Formula	Space group	Theory	Result
rhombohedral Zr$_{5}$C$_{4}$	R$\bar{3}$m	r2SCAN meta-GGA	bulk modulus (K) 173 GPa
RbYbZrF7	Cmcm	r2SCAN meta-GGA	Bader volume averaged over Rb sites 27.1 Å^3; Bader volume averaged over Yb sites 14.2 Å^3; Bader volume averaged over Zr sites 9.8 Å^3; Bader volume averaged over F sites 15.9 Å^3